Computed values

formula, method, remark, charge on the cobalt centre in the product by Hirshfeld partitioning [e]
the gas-phase oxidative addition CoCl2 + CH3OH → CoH(CH3O)Cl2, ωB97X-D3(BJ), "a species has a lower, rearranged form; a species is a high-lying doublet, not what would really form", 0.31